Crystal  Symmetry  Case  Theory  Remark  Result
tetragonal AlIn3La12  #123  -  PET-MAD-S 1.6 (machine-learned potential)  -  lowest zone-center optical phonon frequency (negative if imaginary) -31.49 cm⁻¹
Ti5Ta  P-62m  -  GGA-PBEsol  -  density of states within about 0.2 eV of the Fermi energy 1.483 states/eV per atom
trigonal In5Au3Ag3Cu  #156  -  HSEsol  -  density of states within about 0.4 eV of the Fermi energy 0.323 states/eV per atom
trigonal MgSr2H6  #164  -  HSE  doubtful: it includes the strain energy of another functional's geometry  formation energy -0.48 eV/atom
Ti2NbN3  Immm  -2% biaxial strain in the (010) plane  r²SCAN  -  computed VBM–CBM gap 0.00 eV
Ca4ZnO5  I4  +0.5% biaxial strain in the (001) plane  MACE-MPA-0 (machine-learned potential)  -  E_strain 0.465 meV/atom; average in-plane stress (tensile positive) 1.096 GPa
MnPt2PdCo2  P4mm  -  GGA-PBEsol  -  D_calc 14.30 g/cc; average nearest-neighbor distance 2.540 Å; cell length a 2.695 Å; cell length c 10.70 Å; average first-shell bond length around the Pt site 2.709 Å
trigonal Hf3S5Te  #156  -  vdW-DF-cx  -  density of states within about 0.2 eV of the Fermi energy 0.200 states/eV per atom
monoclinic Pt2MoS6  #12  -  HSE  -  largest single-site spin moment (m_max) 1.748 Bohr magnetons
trigonal Mn2Al2BaO8  #147  -  revPBE0  -  total magnetic moment per atom 0.46 μB per atom
MgAgP  P4/nmm  -  BEEF-vdW  -  cell volume per atom 18.2 Å³/atom
CdMg5Te6  P3m1  -  PET-OMat-S (machine-learned potential)  -  G_H 9.30 GPa; Hill-averaged Young's modulus 25.42 GPa; elastic tensor component C11 47.38 GPa; elastic tensor component C12 25.15 GPa; elastic tensor component C13 21.97 GPa; elastic tensor component C33 51.38 GPa
tetragonal Zr2N2O  #139  +3% biaxial strain in the (100) plane  GGA-PBEsol  doubtful  hole effective mass (harmonic mean over directions) 0.802 m₀
LaMn2SiN  Cmcm  -  MACE-MPA-0 (machine-learned potential)  -  cell volume per atom 14.6 Å³/atom
trigonal Ti2VSi2C5  #156  -1.5% biaxial strain in the (11-20) plane  GGA-PBEsol  -  relative change in the (11-20) interplanar spacing 1.324 %
tetragonal Al4Ga3Ba2Ge  #115  +4.5% biaxial strain in the (001) plane  r2SCAN+SOC  -  cell volume per atom 24.1 Å³/atom
Ta2TiO6  C2/m  C2/m order with 67% unlike pairs  r²SCAN  -  total magnetic moment per atom 0.21 μB per atom
tetragonal InScLu2N  #123  -  PET-OMat-S (machine-learned potential)  -  G_H 74.45 GPa; Hill-averaged Young's modulus 177.7 GPa; elastic tensor component C11 195.0 GPa; elastic tensor component C12 42.80 GPa; elastic tensor component C13 52.23 GPa; elastic tensor component C33 186.1 GPa
C3H4I2O2  P21/c  at 1.5 GPa  r2SCAN+D3(BJ)  -  computed VBM–CBM gap 2.84 eV
rhombohedral Mn6Si  #166  -  DFT-LDA  -  density of states within about 0.2 eV of the Fermi energy 1.534 states/eV per atom; degree of spin polarisation around E_F 46.66 %; largest single-site spin moment (m_max) 1.358 Bohr magnetons
tetragonal CuPt5  #123  -  GGA-PBEsol  -  cell volume per atom 14.4 Å³/atom
trigonal Re2WS2Se2Te2  #156  -  rVV10  -  density of states within about 0.4 eV of the Fermi energy 0.568 states/eV per atom
monoclinic Li4Y4Se3STe4  #6  -  GGA-PBEsol  -  hole effective mass (harmonic mean over directions) 0.547 m₀
orthorhombic Al4CoRhPt2  #65  -  SevenNet-l3i5 (machine-learned potential)  -  formation energy -0.93 eV/atom